Simulation summary

Cu2GaSe2S [Cc] was studied in r2SCAN, where its copper 3d occupation number per atom equals 9.6, its occupied Cu 3d band center relative to the Fermi level equals -2.19 eV, its gallium 4s occupation number per atom equals 1.0, its occupied Ga 4s band center relative to the Fermi level equals -7.74 eV, its gallium 4p occupation number per atom equals 1.7 and its selenium 4p occupation number per atom equals 4.6. Within r2SCAN+rVV10, C9H9N3O6 [P-1] is found to have a carbon 2p occupation number per atom of 2.5, an occupied C 2p band centre relative to the VBM of -4.69 eV, a hydrogen 1s occupation number per atom of 0.7, an occupied H 1s band centre relative to the VBM of -4.95 eV, an oxygen 2p occupation number per atom of 4.4 and an occupied O 2p band centre relative to the VBM of -3.11 eV. the Hf-Ni-Al compound Hf2Ni9Al [P4/mmm] was studied in r2SCAN, where its hafnium 5d occupation number per atom equals 3.3, its occupied Hf 5d band center relative to the Fermi level equals -3.23 eV, its nickel 3d occupation number per atom equals 8.9, its occupied Ni 3d band center relative to the Fermi level equals -2.00 eV, its aluminum 3p occupation number per atom equals 2.4 and its occupied Al 3p band center relative to the Fermi level equals -4.25 eV. the potassium mercury aluminum bromide KHg2AlBr4 [P1] was studied in r2SCAN+rVV10, where its potassium 3p occupation number per atom equals 6.0, its occupied K 3p band centre relative to the VBM equals -14.09 eV, its mercury 5d occupation number per atom equals 10, its occupied Hg 5d band centre relative to the VBM equals -5.43 eV, its aluminum 3p occupation number per atom equals 1.6 and its bromine 4p occupation number per atom equals 5.5. the Ca-Rh-Pd-Zn compound Ca2RhPdZn [Imm2] was studied in r2SCAN, where its rhodium 4d occupation number per atom equals 9.0, its occupied Rh 4d band center relative to the Fermi level equals -1.82 eV, its palladium 4d occupation number per atom equals 9.6, its occupied Pd 4d band center relative to the Fermi level equals -3.03 eV, its zinc 3d occupation number per atom equals 10 and its occupied Zn 3d band center relative to the Fermi level equals -7.14 eV. Within r2SCAN, the dysprosium iridium silicide DyIr2Si2 [I4/mmm] is found to have a dysprosium 5d occupation number per atom of 2.2, an occupied Dy 5d band center relative to the Fermi level of -3.32 eV, an iridium 5d occupation number per atom of 8.1, an occupied Ir 5d band center relative to the Fermi level of -3.87 eV, a silicon 3p occupation number per atom of 2.8 and an occupied Si 3p band center relative to the Fermi level of -4.71 eV. Within r2SCAN, La4Ti5Te3O24 [P1] is found to have a tellurium 5s occupation number per atom of 1.0, an occupied Te 5s band centre relative to the VBM of -9.37 eV, a tellurium 5p occupation number per atom of 1.4, an occupied Te 5p band centre relative to the VBM of -5.89 eV, an oxygen 2p occupation number per atom of 4.9 and an occupied O 2p band centre relative to the VBM of -3.17 eV. Within r2SCAN+rVV10, the gadolinium ruthenium iodide Gd7RuI12 [R-3] is found to have a gadolinium 5d occupation number per atom of 2.0, a gadolinium 4f occupation number per atom of 7.1, an occupied Gd 4f band centre relative to the VBM of -6.31 eV, a ruthenium 4d occupation number per atom of 7.3, an occupied Ru 4d band centre relative to the VBM of -2.60 eV and an iodine 5p occupation number per atom of 5.3. Within r2SCAN+rVV10, C9H16N3O2P [P21] is found to have a carbon 2p occupation number per atom of 2.8, an occupied C 2p band centre relative to the VBM of -5.70 eV, a hydrogen 1s occupation number per atom of 0.6, an occupied H 1s band centre relative to the VBM of -5.56 eV, a phosphorus 3p occupation number per atom of 2.8 and an occupied P 3p band centre relative to the VBM of -2.36 eV. Hf2InAl [P4/mmm] was studied in r2SCAN, where its hafnium 5d occupation number per atom equals 3.1, its occupied Hf 5d band center relative to the Fermi level equals -1.87 eV, its indium 5s occupation number per atom equals 1.0, its occupied In 5s band center relative to the Fermi level equals -6.57 eV, its indium 5p occupation number per atom equals 2.3 and its occupied In 5p band center relative to the Fermi level equals -3.18 eV. Within r2SCAN+U, the barium neptunium molybdenum oxide BaNpMoO6 [C2] is found to have a barium 5p occupation number per atom of 5.9, an occupied Ba 5p band centre relative to the VBM of -11.82 eV, a neptunium 6d occupation number per atom of 1.6, an occupied Np 6d band centre relative to the VBM of -4.86 eV, a neptunium 5f occupation number per atom of 3.6 and an occupied Np 5f band centre relative to the VBM of -2.69 eV. Within r2SCAN, La7Ir3 [P63mc] is found to have a lanthanum 5d occupation number per atom of 2.2, an occupied La 5d band center relative to the Fermi level of -1.76 eV, a lanthanum 4f occupation number per atom of 0.2, an occupied La 4f band center relative to the Fermi level of -1.83 eV, an iridium 5d occupation number per atom of 8.0 and an occupied Ir 5d band center relative to the Fermi level of -2.61 eV. HfCoRu2B [P4/mmm] was studied in r2SCAN, where its boron 2p occupation number per atom equals 2.5 and its occupied B 2p band center relative to the Fermi level equals -4.57 eV. Within r2SCAN+rVV10, Rb3CePu3S8 [R-3m] is found to have a rubidium 4p occupation number per atom of 6.0, an occupied Rb 4p band center relative to the Fermi level of -11.46 eV, a cerium 5d occupation number per atom of 1.9, a cerium 4f occupation number per atom of 1.0, an occupied Ce 4f band center relative to the Fermi level of -0.83 eV and a plutonium 6d occupation number per atom of 2.1. the W-Ni-Pt compound WNi6Pt5 [Immm] was studied in r2SCAN, where its tungsten 5d occupation number per atom equals 4.9, its occupied W 5d band center relative to the Fermi level equals -3.68 eV, its nickel 3d occupation number per atom equals 8.8, its occupied Ni 3d band center relative to the Fermi level equals -1.89 eV, its platinum 5d occupation number per atom equals 9.0 and its occupied Pt 5d band center relative to the Fermi level equals -3.83 eV. the Sc-Hf-Co-Cu compound ScHfCoCu [F-43m] was studied in r2SCAN, where its copper 3d occupation number per atom equals 9.6 and its occupied Cu 3d band center relative to the Fermi level equals -3.53 eV. Within r2SCAN, the Cu-Al compound CuAl2 [I41/amd] is found to have a copper 3d occupation number per atom of 9.7, an occupied Cu 3d band center relative to the Fermi level of -4.11 eV, an aluminum 3p occupation number per atom of 2.3 and an occupied Al 3p band center relative to the Fermi level of -4.07 eV. YCo2SiC [Cmcm] was studied in r2SCAN, where its yttrium 4d occupation number per atom equals 2.2, its cobalt 3d occupation number per atom equals 7.9, its occupied Co 3d band center relative to the Fermi level equals -2.35 eV, its silicon 3p occupation number per atom equals 3.0, its occupied Si 3p band center relative to the Fermi level equals -3.77 eV and its carbon 2p occupation number per atom equals 3.2. TiAgIn [Cmcm] was studied in r2SCAN, where its indium 5p occupation number per atom equals 2.6 and its occupied In 5p band center relative to the Fermi level equals -3.10 eV. Within r2SCAN, double perovskite Ba2DySbO6 is found to have an antimony 5p occupation number per atom of 1.1, an occupied Sb 5p band centre relative to the VBM of -4.01 eV, an oxygen 2p occupation number per atom of 5.1 and an occupied O 2p band centre relative to the VBM of -1.66 eV. the Ba-Ag-Sn compound Ba3Ag3Sn [C2/m] was studied in r2SCAN, where its tin 5p occupation number per atom equals 3.9 and its occupied Sn 5p band center relative to the Fermi level equals -1.42 eV. the barium titanium tantalum oxide Ba3TiTa4O15 [P4/mbm] was studied in r2SCAN, where its barium 5p occupation number per atom equals 5.9, its occupied Ba 5p band centre relative to the VBM equals -10.81 eV, its titanium 3d occupation number per atom equals 1.9, its occupied Ti 3d band centre relative to the VBM equals -3.17 eV, its tantalum 5d occupation number per atom equals 2.3 and its occupied Ta 5d band centre relative to the VBM equals -4.08 eV. the Mg-Rh-Zn compound Mg5Rh2Zn5 [C2/m] was studied in r2SCAN, where its rhodium 4d occupation number per atom equals 8.9, its occupied Rh 4d band center relative to the Fermi level equals -2.30 eV, its zinc 3d occupation number per atom equals 10 and its occupied Zn 3d band center relative to the Fermi level equals -7.39 eV. Within r2SCAN+U, the rubidium indium uranium chloride RbInUCl6 [P-31c] is found to have a uranium 5f occupation number per atom of 2.7, an occupied U 5f band centre relative to the VBM of -1.00 eV, a chlorine 3p occupation number per atom of 5.4 and an occupied Cl 3p band centre relative to the VBM of -2.67 eV.